{"formula": "manganese distannide", "sg": "I4/mcm, tetragonal", "case": "under biaxial strain of -2.25% in the (100) plane, other dimensions fixed", "xc": "PET-OMat-S (machine-learned potential)", "energy relative to the unstrained cell [meV/atom]": 13.66, "mean in-plane stress, positive in tension [GPa]": -5.147}
{"formula": "EuIn₂As₂", "sg": "P6₃/mmc, hexagonal", "case": "uniaxial strain ε = -1% along [11̄00]", "xc": "MACE-MPA-0 (machine-learned potential)", "energy relative to the unstrained cell [meV/atom]": 0.552, "uniaxial stress, positive in tension [GPa]": -0.621}
{"formula": "WTi4C5", "sg": "R-3m", "case": "+3.6% uniaxial strain along [0001], other dimensions held", "xc": "PET-OMat-S (machine-learned potential)", "energy relative to the unstrained cell [meV/atom]": 18.87, "uniaxial stress, positive in tension [GPa]": 16.19}
{"formula": "Ti4C3", "sg": "R3m", "case": "+2% uniaxial strain along [0001], other dimensions held", "xc": "GFN1-xTB (tight binding)", "energy relative to the unstrained cell [meV/atom]": 5.520, "uniaxial stress, positive in tension [GPa]": 7.544}
{"formula": "Bi₆TeSe₅", "sg": "P3m1, trigonal", "case": "ε_biax = +2% in the (0001) plane", "xc": "GFN1-xTB (tight binding)", "energy relative to the unstrained cell [meV/atom]": 4.517, "mean in-plane stress, positive in tension [GPa]": 1.323}
{"formula": "TiMoS₂Se₂", "sg": "P3m1, trigonal", "case": "uniaxial strain ε = +1% along [112̄0]", "xc": "PBE+D3(BJ)", "energy relative to the unstrained cell [meV/atom]": 0.807, "uniaxial stress, positive in tension [GPa]": 1.460}
{"formula": "AgCu5Sb2", "sg": "Amm2", "case": "+2% biaxial strain in the (001) plane", "xc": "PET-OMat-S (machine-learned potential)", "energy relative to the unstrained cell [meV/atom]": 0.846, "mean in-plane stress, positive in tension [GPa]": -0.605}
{"formula": "GeS", "case": "sheet, +0.5% biaxial strain in its plane", "xc": "CHGNet 0.3.0 (machine-learned potential)", "energy relative to the unstrained cell [meV/atom]": 0.188, "mean in-plane stress, positive in tension [N/m]": 0.124}
{"formula": "WCo₇", "sg": "Pmm2, orthorhombic", "case": "under biaxial strain of +1.5% in the (100) plane, other dimensions fixed", "xc": "PET-OMat-S (machine-learned potential)", "energy relative to the unstrained cell [meV/atom]": 6.840, "mean in-plane stress, positive in tension [GPa]": 6.283}
{"formula": "Ruddlesden-Popper Sr2TiO4", "sg": "I4/mmm", "case": "+1.5% biaxial strain in the (100) plane", "xc": "rigid-ion Morse (force field)", "energy relative to the unstrained cell [meV/atom]": 3.877, "mean in-plane stress, positive in tension [GPa]": 2.916}
{"formula": "zinc-blende tin carbide", "sg": "F4̄3m, cubic", "case": "uniaxial strain ε = +1.6% along [110]", "xc": "PET-MAD-S 1.6 (machine-learned potential)", "energy relative to the unstrained cell [meV/atom]": 2.669, "uniaxial stress, positive in tension [GPa]": 3.322}
{"formula": "InAlO₃", "sg": "R3c, rhombohedral", "case": "uniaxial strain ε = +1% along [11̄00]", "xc": "DFT-PBEsol", "energy relative to the unstrained cell [meV/atom]": 0.875, "uniaxial stress, positive in tension [GPa]": 2.860}
{"formula": "BiTe", "sg": "P-3m1", "case": "-1% biaxial strain in the (0001) plane", "xc": "PET-OMat-S+D3(BJ) (machine-learned potential)", "energy relative to the unstrained cell [meV/atom]": 1.048, "mean in-plane stress, positive in tension [GPa]": -0.493}
{"formula": "Sn₃S₂Se", "sg": "P3̄m1, trigonal", "case": "shear strain of +1.8% between the [0001] and [11̄00] directions", "xc": "MACE-MPA-0 (machine-learned potential)", "energy relative to the unstrained cell [meV/atom]": 0.882, "shear stress [GPa]": 0.606}
{"formula": "beta-lead fluoride", "case": "ε_biax = -2.4% in the (001) plane", "xc": "vdW-DF", "energy relative to the unstrained cell [meV/atom]": 6.827, "mean in-plane stress, positive in tension [GPa]": -2.446}
{"formula": "NaBaTiBiO6", "sg": "F-43m", "case": "-1% uniaxial strain along [001]", "xc": "DFT-PBEsol", "energy relative to the unstrained cell [meV/atom]": 1.227, "uniaxial stress, positive in tension [GPa]": -2.772}
{"formula": "Ge₃SSeTe", "sg": "Cm, monoclinic", "case": "uniaxially strained by +2.4% along [001], zero transverse strain", "xc": "PET-OMAD-S (machine-learned potential)", "energy relative to the unstrained cell [meV/atom]": 2.347, "uniaxial stress, positive in tension [GPa]": 1.322}
{"formula": "monoclinic ZrO2", "sg": "P21/c", "case": "+0.75% biaxial strain in the (001) plane", "xc": "DFT-PBE", "energy relative to the unstrained cell [meV/atom]": 1.391, "mean in-plane stress, positive in tension [GPa]": 2.684}
{"formula": "ordered GaAs₀.₇₅P₀.₂₅", "sg": "Cm, monoclinic", "case": "ε_biax = -2% in the (001) plane", "xc": "PET-MAD-S 1.6 (machine-learned potential)", "energy relative to the unstrained cell [meV/atom]": 7.758, "mean in-plane stress, positive in tension [GPa]": -2.849}
{"formula": "TiSiO4", "sg": "P2", "case": "-3.6% uniaxial strain along [010], other dimensions held", "xc": "rigid-ion Morse (force field)", "energy relative to the unstrained cell [meV/atom]": 9.807, "uniaxial stress, positive in tension [GPa]": -5.285}
{"formula": "ordered TaAs₀.₅P₀.₅", "sg": "Imm2, orthorhombic", "case": "uniaxial strain ε = +0.5% along [010]", "xc": "MACE-MPA-0 (machine-learned potential)", "energy relative to the unstrained cell [meV/atom]": 0.353, "uniaxial stress, positive in tension [GPa]": 1.359}
{"formula": "Ba₂ZrSnO₆", "sg": "P4/mmm, tetragonal", "case": "ε_biax = +1% in the (001) plane", "xc": "DFT-PBEsol", "energy relative to the unstrained cell [meV/atom]": 2.681, "mean in-plane stress, positive in tension [GPa]": 3.166}
{"formula": "ordered MgS₀.₅Se₀.₅", "sg": "P4̄m2, tetragonal", "case": "under biaxial strain of +3.6% in the (001) plane, other dimensions fixed", "xc": "DFT-PBE", "energy relative to the unstrained cell [meV/atom]": 20.04, "mean in-plane stress, positive in tension [GPa]": 3.358}
{"formula": "Na2Si2O5", "sg": "P4/mmm", "case": "-0.5% biaxial strain in the (100) plane", "xc": "MACE-MPA-0+D3(BJ) (machine-learned potential)", "energy relative to the unstrained cell [meV/atom]": 0.177, "mean in-plane stress, positive in tension [GPa]": -0.648}